Simulation summary

compound & symmetry & theory & remark & net magnetic moment [μB per atom] \\
\hline
LiBe4AlN4 & P-3m1 & DFT (r2SCAN) & - & 0.00 \\
LiMgFe$_4$P$_4$ & Cmmm & DFT (PBE) & - & 0.00 \\
Ti$_8$C$_5$ & R$\bar{3}$m & DFT (r2SCAN) & - & 0.00 \\
Cs$_3$As$_2$I$_9$ & P$\bar{3}$m1 & r2SCAN+rVV10 & - & 0.00 \\
BaInGeH & P3m1 & r2SCAN+rVV10 & - & 0.00 \\
Pb$_2$BiF$_7$ & Imm2 & DFT (r2SCAN) & - & 0.00 \\
Sc$_3$CdO & Pm$\bar{3}$m & DFT (r2SCAN) & - & 0.00 \\
W5Ge3 & I4/mcm & DFT (r2SCAN) & - & 0.00 \\
Ir$_4$Cd$_2$B$_3$ & Pmm2 & r2SCAN+rVV10 & - & 0.00 \\
potassium tetraoxotechnetate(VII) & Pnma & DFT (r2SCAN) & - & 0.00 \\
LiBiMgCl$_6$ & R3 & r2SCAN+rVV10 & - & 0.00 \\
CaLa$_3$AlSi$_5$ & Amm2 & DFT (r2SCAN) & - & 0.00 \\
ScGa(PO$_4$)$_2$ & I$\bar{4}$m2 & DFT (r2SCAN) & - & 0.00 \\
SrTl$_2$Al$_2$ & I4/mmm & r2SCAN+rVV10 & - & 0.00 \\
1T-HfTe2 & P-3m1 & r2SCAN+D4 & - & 0.00 \\
erbium copper silicide ErCu2Si2 & I4/mmm & DFT (PBE) & 4f moments left out & 0.00 \\